Computed values

compound, space group, system, theory, remark, result
monoclinic Cd₃ZnSe₃Te, "Pm, monoclinic", -1.6% (010) biaxial strain, HSE06, -, volume 29 Å³ per atom
RbK2Cl3, P-3m1, -, r2SCAN, -, lowest optical phonon at the zone centre (negative if imaginary) 65.82 cm⁻¹
tetragonal In₂GaF₅, "I4mm, tetragonal", -, rVV10, without LO-TO splitting, top optical phonon 556 cm⁻¹
orthorhombic Sr₃BrCl₅, "Amm2, orthorhombic", -, optB88-vdW, -, calculated smallest direct gap 4.743 eV
Ge3C, P-4m2, -, GFN1-xTB (tight binding), -, bulk modulus 96 GPa
LaBiO4, I41/a, -, SevenNet-l3i5 (machine-learned potential), -, energy of formation -2.0 eV per atom
trigonal Hf₃S₄Se₂, "P31m, trigonal", -, DSH, -, calculated band gap 1.8 eV
monoclinic CdN₆, "C2, monoclinic", -1.2% axial strain in the [100] direction, DD-r²SCANH, -, calculated smallest direct gap 4.942 eV
InGaAlP2As, Cm, -, sX-LDA, -, calculated band gap 1.3 eV
orthorhombic LaHfGa₂, "Cmmm, orthorhombic", -, BLYP, -, calculated band gap 0.0 eV
ZrNb5C6, P4/mmm, -, HSE06, -, density of states within about 0.4 eV of the Fermi level 0.290 states/eV per atom
Ag5BiF8, C2/m, -, r2SCAN, -, energy of formation -1.5 eV per atom
tetragonal BeCdSnSiP₄, "I4̄, tetragonal", -, PBEsol, without LO-TO splitting, top optical phonon 513 cm⁻¹
triclinic Mg₄Cd₂TeSe₅, "P1, triclinic", -1% axial strain in the [001] direction, PBEsol, -, lowest optical phonon at the zone centre (negative if imaginary) 38.11 cm⁻¹; mean electronic relative permittivity 5.699; long-wavelength refractive index (mean over directions) 2.387
tetragonal In₂Al₂AsSb₃, "P4̄m2, tetragonal", -, HSE06, -, calculated band gap 1.0 eV
monoclinic CaLaCoCu, "C2, monoclinic", -, PBEsol+DMFT, -, largest lasting moment of a d shell in the paramagnet 0.260 μB; largest instantaneous moment of a d shell 1.435 μB; mass enhancement of the quasiparticles 1.273
rhombohedral Fe₂Pd₂Al, "R3̄m, rhombohedral", keeping the Fe₂Co₂Al lattice, PBEsol, -, lowest optical phonon at the zone centre (negative if imaginary) 199.7 cm⁻¹
orthorhombic Ga₂Al₂PAs₃, "Fmm2, orthorhombic", -0.75% (001) biaxial strain, PBEsol, doubtful, mean electronic relative permittivity 10.83; long-wavelength refractive index (mean over directions) 3.291
tetragonal ordered ZrIn₀.₅Al₀.₅, "I4̄m2, tetragonal", -, r2SCAN, -, "density of states within about 0.2 eV of the Fermi level 0.498 states/eV per atom; mean Fermi velocity 3.307 10⁵ m/s; Drude plasma energy (mean over directions) 2.763 eV; Drude plasma energy (in the basal plane) 2.521 eV; Drude plasma energy (along c) 3.192 eV; resistivity times mean free path, ρλ (mean over directions) 28.67 10⁻¹⁶ Ω m²"
orthorhombic In₄PAsSb₂, "Pmm2, orthorhombic", +1% (001) biaxial strain, HSE03, -, calculated smallest direct gap 0.174 eV
rhombohedral ZnSnF₆, "R3̄, rhombohedral", -3% (0001) biaxial strain, HSE06, -, calculated smallest direct gap 6.386 eV
YRe2Ga2C, P4/mmm, on the lattice of YMn2Ga2C, HSE06, -, lowest optical phonon at the zone centre (negative if imaginary) 70.34 cm⁻¹
tetragonal Lu₂Ga, "I4/mmm, tetragonal", keeping the Y₂Ga lattice, optPBE-vdW, -, density of states within about 0.2 eV of the Fermi level 0.865 states/eV per atom; mean Fermi velocity 3.266 10⁵ m/s
cubic ZrRuNiMg, "F4̄3m, cubic", -, PBEsol, -, volume 15 Å³ per atom